Simulation summary

crystal & case & theory & remark & result \\
\hline
gaseous AsOCl3 & name: trichlorooxoarsenic & ωB97X-D3(BJ) & - & stockholder (Hirshfeld) charge on As 0.51 e; stockholder (Hirshfeld) charge on O -0.38 e; Hirshfeld charge q(Cl) per atom -0.04 e \\
gaseous AsFCl2⁻ & doublet, anion of: dichlorofluoroarsine & ωB97X-D3(BJ) & - & stockholder (Hirshfeld) charge on As 0.17 e; stockholder (Hirshfeld) charge on F -0.23 e; Hirshfeld charge q(Cl) per atom -0.47 e; spin population (Hirshfeld) of the arsenic atom 0.82; spin population (Hirshfeld) of the fluorine atom 0.07; Hirshfeld spin population on each Cl atom 0.06 \\
gaseous AsO2F⁻ & doublet, anion of: fluorodioxoarsenic & ωB97X-D3(BJ) & - & stockholder (Hirshfeld) charge on As 0.29 e; Hirshfeld charge q(O) per atom -0.50 e; stockholder (Hirshfeld) charge on F -0.29 e; spin population (Hirshfeld) of the arsenic atom 0.43; Hirshfeld spin population on each O atom 0.25; spin population (Hirshfeld) of the fluorine atom 0.06 \\
gaseous As(vinyl)3 & name: trivinylarsine & ωB97X-D3(BJ) & - & stockholder (Hirshfeld) charge on As 0.19 e; Hirshfeld charge on each vinyl ligand -0.06 e \\
gaseous As(NH2)2 & name: diamidoarsenic & ωB97X-D3(BJ) & - & stockholder (Hirshfeld) charge on As 0.16 e; Hirshfeld partial charge of each amido group -0.08 e; spin population (Hirshfeld) of the arsenic atom 0.77; Hirshfeld spin population on each NH2 ligand 0.11 \\
gaseous AsEt & name: ethylarsenic & ωB97X-D3(BJ) & - & stockholder (Hirshfeld) charge on As 0.06 e; ethyl group Hirshfeld charge q(Et) -0.06 e; spin population (Hirshfeld) of the arsenic atom 1.82; ethyl group Hirshfeld spin population 0.18 \\
gaseous AsH2(NEtMe)⁻ & doublet, anion of: (ethylmethylamino)arsine & ωB97X-D3(BJ) & the ion is at best metastable & stockholder (Hirshfeld) charge on As -0.29 e; Hirshfeld atomic charge of each terminal H bound to the As centre -0.06 e; Hirshfeld charge of the ethylmethylamido group -0.58 e; spin population (Hirshfeld) of the arsenic atom 0.57; Hirshfeld spin density on each terminal H of the central As atom 0.02; Hirshfeld spin population (N$_{α}$ − N$_{β}$) of the N(Et)Me group 0.39 \\
gaseous AsCl2(SH)⁺ & doublet, cation of: dichloro(sulfanyl)arsine & ωB97X-D3(BJ) & - & stockholder (Hirshfeld) charge on As 0.51 e; lowest Hirshfeld partial charge on any Cl atom 0.09 e; most positive Hirshfeld charge on a single Cl atom 0.10 e; Hirshfeld partial charge of the hydrosulfido ligand 0.30 e; spin population (Hirshfeld) of the arsenic atom 0.42; minimum Cl atomic spin population (Hirshfeld) 0.13 \\